Simulation summary

gaseous Mo(C4H6)(CO)4 (name: (butadiene)tetracarbonylmolybdenum) was studied in ωB97M-V//ωB97X-D3(BJ) (remark: not checked against measurements), where its vertical ionization energy equals 7.49 eV, its vertical electron affinity equals 0.32 eV, its adiabatic electron affinity (the anion is rearranged) equals 0.72 eV and its anion vertical detachment energy (the anion is rearranged) equals 1.83 eV.
gaseous Mo(NtBu)(OH) (name: (tert-butylimido)(hydroxo)molybdenum) was studied in B2GP-PLYP-D3(BJ)//ωB97X-D3(BJ) (remark: not checked against measurements; spin-contaminated), where its vertical ionization energy equals 7.57 eV, its adiabatic ionization energy equals 6.99 eV, its vertical electron affinity equals 0.80 eV, its adiabatic electron affinity equals 0.89 eV and its anion vertical detachment energy equals 0.90 eV.
gaseous TaF2Cl3 (name: trichlorodifluorotantalum) was studied in CCSD(T)//ωB97X-D3(BJ) (remark: not checked against measurements), where its vertical ionization energy equals 12.48 eV, its adiabatic ionization energy equals 10.79 eV, its vertical electron affinity equals 1.49 eV, its adiabatic electron affinity equals 2.34 eV and its anion vertical detachment energy equals 2.77 eV.
gaseous SnCl(NMe2) (name: chloro(dimethylamido)tin) was studied in PBE0-D3(BJ)//ωB97X-D3(BJ) (remark: not checked against measurements), where its vertical ionization energy equals 8.32 eV, its vertical electron affinity equals 0.56 eV, its adiabatic electron affinity equals 0.87 eV and its anion vertical detachment energy equals 1.49 eV.
Within B2GP-PLYP-D3(BJ)//ωB97X-D3(BJ), gaseous AlCl2(NEt2) (name: dichloro(diethylamido)aluminium) is found to have a vertical ionization energy of 8.65 eV.
gaseous Sn(NH2) (name: amidotin) was studied in CCSD(T)//ωB97X-D3(BJ) (remark: not checked against measurements), where its vertical ionization energy equals 6.63 eV, its adiabatic ionization energy equals 6.61 eV, its vertical electron affinity equals 0.40 eV, its adiabatic electron affinity equals 0.60 eV and its anion vertical detachment energy equals 0.79 eV.
gaseous CH2CHO (name: vinoxy radical) was studied in r2SCAN-D4//ωB97X-D3(BJ) (remark: not checked against measurements), where its vertical ionization energy equals 10.04 eV, its adiabatic ionization energy (the cation is rearranged) equals 9.28 eV, its vertical electron affinity equals 1.52 eV and its anion vertical detachment energy equals 1.80 eV.
gaseous SiH(NMe2) (name: (dimethylamido)hydridosilicon) was studied in PBE0-D3(BJ)//ωB97X-D3(BJ) (remark: not checked against measurements), where its vertical ionization energy equals 8.28 eV and its adiabatic ionization energy equals 7.92 eV.